{"compound": "substitutional Pt on the Si site with added H near the SiO2/Si(001) interface", "system": "3.6 Å deep in Si, measured from interface 1", "method": "HISS", "remark": "one site in one model; not checked against measurements", "binding energy of H relative to a free H atom (positive if bound), charge state +1 before and after binding [eV]": 2.59, "binding energy of H relative to a free H atom (positive if bound), charge state 0 before and after binding [eV]": 2.31, "binding energy of H relative to a free H atom (positive if bound), charge state -1 before and after binding [eV]": 2.61, "binding energy of H relative to a free H atom (positive if bound), charge state -2 before and after binding [eV]": 2.51, "binding energy E_b with respect to a free H atom (E_F at the Si VBM, E_b > 0 if bound) [eV]": 2.59, "hydrogen binding energy referenced to the free atom for a Fermi level in the middle of the silicon band gap (positive when bound) [eV]": 2.31}
{"compound": "V_O–H complex near the a-HfO2/a-Al2O3 interface", "system": "within non-crystalline HfO2, 1.9 Å from interface no. 1", "method": "HISS", "remark": "one site in one model; the defect moves or rebonds away from this site; a lower structure may be missing; the passivant doesn't stay bonded at the defect; a nearby site is lower; a lower state of another sort isn't counted; includes a wider rearrangement of the stack; not checked against measurements", "binding energy of H relative to a free H atom (positive if bound), Fermi level at the VBM of amorphous HfO2 [eV]": 4.48, "H binding energy with E_F at midgap of a-HfO2 (free-atom reference, positive = bound) [eV]": 1.30}
{"compound": "O vacancy with added H near the Al2O3/GaN(0001) interface", "system": "interface 2 between GaN (N face, (000-1)) and amorphous Al2O3, 1.1 Å into the Al2O3", "method": "HISS", "remark": "one site in one model; the passivant doesn't stay bonded at the defect; includes a wider rearrangement of the stack; its depth differs with its charge; not checked against measurements", "binding energy of H relative to a free H atom (positive if bound), charge state +1 before and after binding [eV]": 3.98}
{"compound": "V_O+H near the interface of Al2O3 and As-terminated In0.5Ga0.5As(001)", "system": "1.8 Å into amorphous Al2O3 from interface 1, the upper As-terminated In0.5Ga0.5As(001) face against Al2O3", "method": "r²SCAN", "remark": "one site in one model; not checked against measurements", "binding energy of H relative to a free H atom (positive if bound), charge state 0 before and after binding [eV]": 2.55, "binding energy of H relative to a free H atom (positive if bound), charge state -1 before and after binding [eV]": 3.25, "energy released on binding a free H atom when E_F lies at the top of the In0.5Ga0.5As valence band [eV]": 2.88, "energy cost of removing the bound H as a free atom with E_F at mid-gap of In0.5Ga0.5As [eV]": 2.78, "energy released on binding a free H atom with the Fermi level at the bottom of the In0.5Ga0.5As conduction band [eV]": 2.68}
{"compound": "O dangling bond (backed by one Ge) with added H near the interface of GeO2 on Ge(110)", "system": "within non-crystalline GeO2, 1.6 Å from interface no. 1", "method": "r²SCAN", "remark": "one site in one model; the defect moves or rebonds away from this site; its rebonding leaves an atom further out short of a bond; a lower structure may be missing; not checked against measurements", "binding energy of H relative to a free H atom (positive if bound), charge state 0 before and after binding [eV]": 3.68, "binding energy E_b with respect to a free H atom (E_F at the Ge VBM, E_b > 0 if bound) [eV]": 3.68, "hydrogen binding energy referenced to the free atom for a Fermi level in the middle of the germanium band gap (positive when bound) [eV]": 3.68, "energy required to remove H as a free atom with E_F at the bottom of the Ge conduction band [eV]": 3.68}
{"compound": "an O vacancy with added H near the interface of amorphous ZrO2 on amorphous Al2O3", "system": "5.4 Å into the amorphous ZrO2 from interface 1", "method": "r²SCAN", "remark": "one site in one model; a lower structure may be missing; the passivant doesn't stay bonded at the defect; not checked against measurements", "binding energy of H relative to a free H atom (positive if bound), charge state +2 before and after binding [eV]": 1.44}
{"compound": "V_O–H complex near the a-La2O3/a-SiO2 interface", "system": "within non-crystalline La2O3, 1.8 Å from interface no. 1", "method": "HISS", "remark": "one site in one model; the defect moves or rebonds away from this site; a lower structure may be missing; the passivant doesn't stay bonded at the defect; a nearby site is lower; a lower state of another sort isn't counted; includes a wider rearrangement of the stack; an unsure charge correction; not checked against measurements", "binding energy of H relative to a free H atom (positive if bound), charge state +2 before and after binding [eV]": 0.96}
{"compound": "regular Si–Si bond with an extra H near the interface of SiO2 on Si0.25Ge0.75(001) at its own relaxed lattice constant", "system": "distance from interface 2 into the Si0.25Ge0.75: 0.7 Å", "method": "HISS", "remark": "one site in one model; the passivant doesn't stay bonded at the defect; the defect moves or rebonds away from this site; its rebonding leaves an atom further out short of a bond; not checked against measurements", "energy released on binding a free H atom with the Fermi level at the bottom of the Si0.25Ge0.75 conduction band [eV]": 1.74}
{"compound": "C replacing O, plus added H, near the interface of an amorphous HfO2 layer on amorphous InGa3Zn2O8", "system": "within non-crystalline HfO2, 0.1 Å from interface no. 1", "method": "HISS", "remark": "one site in one model; includes a wider rearrangement of the stack; its depth differs with its charge; the passivant doesn't stay bonded at the defect; not checked against measurements", "binding energy of H relative to a free H atom (positive if bound), charge state +3 before and after binding [eV]": 3.38}
{"compound": "C replacing O, plus added H, near the interface of an amorphous Al2O3 layer on amorphous InGa3Zn2O8", "system": "within non-crystalline InGa3Zn2O8, 1.0 Å from interface no. 1", "method": "HSE", "remark": "one site in one model; includes a wider rearrangement of the stack; an unsure charge correction; the passivant doesn't stay bonded at the defect; its depth differs with its charge; not checked against measurements", "binding energy of H relative to a free H atom (positive if bound), charge state +6 before and after binding [eV]": 1.09, "binding energy of H relative to a free H atom (positive if bound), Fermi level at the VBM of amorphous InGa3Zn2O8 [eV]": 5.70, "H binding energy with E_F at midgap of a-InGa3Zn2O8 (free-atom reference, positive = bound) [eV]": 4.27, "binding energy of H relative to a free H atom (positive if bound), Fermi level at the CBM of amorphous InGa3Zn2O8 [eV]": 2.84}
{"compound": "V_O–H complex near the a-Al2O3/a-SiO2 interface", "system": "within non-crystalline Al2O3, 5.2 Å from interface no. 1", "method": "HSE", "remark": "one site in one model; not checked against measurements", "binding energy of H relative to a free H atom (positive if bound), charge state -1 before and after binding [eV]": 2.91, "binding energy of H relative to a free H atom (positive if bound), Fermi level at the CBM of amorphous Al2O3 [eV]": 2.23}
{"compound": "B on Si's site with added H near the interface of pseudomorphic Si0.75Ge0.25 on Si(001)", "system": "distance from interface 1 into the Si0.75Ge0.25: 0.7 Å", "method": "HISS", "remark": "one site in one model; the passivant doesn't stay bonded at the defect; not checked against measurements", "binding energy of H relative to a free H atom (positive if bound), charge state -1 before and after binding [eV]": 0.18}
{"compound": "Si₂=N• dangling bond with added H near the polar-face Si3N4/Al0.25Ga0.75N interface", "system": "interface 2 between Al0.25Ga0.75N (N face, (000-1)) and amorphous Si3N4, 1.8 Å into the Si3N4", "method": "r²SCAN", "remark": "one site in one model; a lower structure may be missing; not checked against measurements", "binding energy of H relative to a free H atom (positive if bound), charge state 0 before and after binding [eV]": 4.66, "energy released on binding a free H atom when E_F lies at the top of the Al0.25Ga0.75N valence band [eV]": 4.66, "energy cost of removing the bound H as a free atom with E_F at mid-gap of Al0.25Ga0.75N [eV]": 4.34, "energy released on binding a free H atom with the Fermi level at the bottom of the Al0.25Ga0.75N conduction band [eV]": 2.89}
{"compound": "•In≡P2O dangling bond with an added H, near the HfO2/InP(001) interface with In termination", "system": "1.0 Å inside InP from interface 2, where its bottom cation-terminated (001) surface meets HfO2", "method": "HISS", "remark": "one site in one model; the carrier is trapped on other atoms nearby; a lower structure may be missing; a form with H as a separate proton is probably lower; not checked against measurements", "binding energy of H relative to a free H atom (positive if bound), charge state 0 before and after binding [eV]": 2.55}
{"compound": "an O vacancy with added H near the interface of amorphous Al2O3 on monolayer MoS2", "system": "1.5 Å into the amorphous Al2O3 from interface 1", "method": "HSE06+D3(BJ)", "remark": "one site in one model; includes a wider rearrangement of the stack; a lower structure may be missing; not checked against measurements", "ΔE_b (positive if bound) vs. a free H atom, E_F = E_c of monolayer MoS2 [eV]": 2.57}
{"compound": "B on Si's site with added H near the interface of SiO2 on Si0.75Ge0.25(001) strained to Si", "system": "distance from interface 1 into the Si0.75Ge0.25: 3.5 Å", "method": "HISS", "remark": "one site in one model; not checked against measurements", "binding energy of H relative to a free H atom (positive if bound), charge state -1 before and after binding [eV]": 0.98, "energy released on binding a free H atom when E_F lies at the top of the Si0.75Ge0.25 valence band [eV]": 2.41, "energy cost of removing the bound H as a free atom with E_F at mid-gap of Si0.75Ge0.25 [eV]": 1.82, "energy released on binding a free H atom with the Fermi level at the bottom of the Si0.75Ge0.25 conduction band [eV]": 1.23}
{"compound": "Si dangling bond with three N back-bonds plus an added H atom near the interface between Si3N4 and the polar faces of GaN", "system": "interface 2 between GaN (N face, (000-1)) and amorphous Si3N4, 1.0 Å into the Si3N4", "method": "HSE", "remark": "one site in one model; a lower structure may be missing; a form with H as a separate proton is probably lower; not checked against measurements", "binding energy of H relative to a free H atom (positive if bound), charge state 0 before and after binding [eV]": 3.95, "energy released on binding a free H atom when E_F lies at the top of the GaN valence band [eV]": 0.89, "energy cost of removing the bound H as a free atom with E_F at mid-gap of GaN [eV]": 2.49}
{"compound": "substitutional S on the Si site with added H near the Si3N4/Si(001) interface", "system": "3.3 Å deep in Si, measured from interface 1", "method": "r²SCAN", "remark": "one site in one model; includes a wider rearrangement of the stack; not checked against measurements", "binding energy of H relative to a free H atom (positive if bound), charge state 0 before and after binding [eV]": 3.13, "energy required to remove H as a free atom with E_F at the bottom of the Si conduction band [eV]": 3.14}
{"compound": "N replacing O, plus added H, near the interface of an amorphous HfO2 layer on amorphous In2O3", "system": "within non-crystalline In2O3, 0.6 Å from interface no. 1", "method": "r²SCAN", "remark": "one site in one model; includes a wider rearrangement of the stack; a lower state of another sort isn't counted; the passivant doesn't stay bonded at the defect; an unsure charge correction; its depth differs with its charge; not checked against measurements", "binding energy of H relative to a free H atom (positive if bound), charge state +5 before and after binding [eV]": 3.09, "binding energy of H relative to a free H atom (positive if bound), Fermi level at the VBM of amorphous In2O3 [eV]": 4.70, "H binding energy with E_F at midgap of a-In2O3 (free-atom reference, positive = bound) [eV]": 4.14, "binding energy of H relative to a free H atom (positive if bound), Fermi level at the CBM of amorphous In2O3 [eV]": 3.58}
{"compound": "an As dangling bond (backed by three Ga) with added H near the interface of HfO2 on GaAs(110)", "system": "1.1 Å into the GaAs from interface 2, the lower (110) face of GaAs against HfO2", "method": "HSE", "remark": "one site in one model; a lower structure may be missing; the passivant doesn't stay bonded at the defect; the defect moves or rebonds away from this site; its depth differs with its charge; not checked against measurements", "binding energy of H relative to a free H atom (positive if bound), charge state -1 before and after binding [eV]": 1.54}
{"compound": "substitutional N on the Si site with added H near the Si4O5N2/Si(001) interface", "system": "3.9 Å deep in Si, measured from interface 1", "method": "HSE", "remark": "one site in one model; not checked against measurements", "binding energy of H relative to a free H atom (positive if bound), charge state 0 before and after binding [eV]": 3.19, "binding energy E_b with respect to a free H atom (E_F at the Si VBM, E_b > 0 if bound) [eV]": 3.00, "hydrogen binding energy referenced to the free atom for a Fermi level in the middle of the silicon band gap (positive when bound) [eV]": 3.19, "energy required to remove H as a free atom with E_F at the bottom of the Si conduction band [eV]": 2.98}
{"compound": "C on O's site with added H near the interface of amorphous Al2O3 on amorphous In3GaZn2O8", "system": "0.3 Å into the amorphous Al2O3 from interface 1", "method": "HISS", "remark": "one site in one model; not checked against measurements", "binding energy of H relative to a free H atom (positive if bound), charge state -1 before and after binding [eV]": 4.01}
{"compound": "a Si dangling bond (backed by three O) with added H near the interface of SiO2 on Si0.5Ge0.5(001) strained to Si", "system": "3.2 Å into the amorphous SiO2 from interface 2", "method": "HISS", "remark": "one site in one model; a lower structure may be missing; the same calculation in HSE06 missed its lab check", "binding energy of H relative to a free H atom (positive if bound), charge state 0 before and after binding [eV]": 4.31, "energy released on binding a free H atom when E_F lies at the top of the Si0.5Ge0.5 valence band [eV]": 4.31, "energy cost of removing the bound H as a free atom with E_F at mid-gap of Si0.5Ge0.5 [eV]": 4.31, "energy released on binding a free H atom with the Fermi level at the bottom of the Si0.5Ge0.5 conduction band [eV]": 4.31}